{"compound": "ordered Cd0.2Zn0.8S0.4Se0.6", "space_group": "R3m", "system": "(11-20) surface, 4.0 Å thick", "method": "DFT (r2SCAN)", "electron affinity [eV]": 3.32}
{"compound": "PdNi4", "system": "(100) thin film, film thickness ~7 Å, {211}-oriented with respect to the parent cubic axes", "method": "DFT (r2SCAN)", "magnetization M [μ_B/atom]": 0.70}
{"compound": "AuPO4", "space_group": "C2/c", "system": "substitutional selenium on the oxygen site (site 2 of 2), 12.5% Se doping", "method": "hybrid DFT (HSE06)", "calculated highest occupied to lowest unoccupied eigenvalue gap [eV]": 2.453}
{"compound": "Zn6S5Se", "space_group": "C222", "method": "hybrid DFT (HSE06)", "calculated largest eigenvalue gap in the neighborhood of the Fermi level [eV]": 3.070, "calculated highest occupied to lowest unoccupied eigenvalue gap [eV]": 3.070}
{"compound": "Ba7Bi3O2", "space_group": "I4/mmm", "system": "neutral bismuth vacancy (9-fold site), supercell of 24 atoms", "method": "r2SCAN+SOC", "density of states within about 0.4 eV of the Fermi energy [states/eV per atom]": 0.584}
{"compound": "Zr5Al3N", "space_group": "P63/mcm", "system": "substitutional germanium on the aluminum site, 1 out of 12", "method": "PET-OMat-S (machine-learned potential)", "substitution energy E_sub [eV]": -1.02}
{"compound": "Ag2TeS2Se", "space_group": "Cmc21", "system": "(010) surface, 4.2 Å film", "method": "HISS", "electron affinity [eV]": 3.61}
{"compound": "Mg4Zn3", "space_group": "P63/m", "method": "DFT-PBEsol", "V/N [Å³ per atom]": 18.0}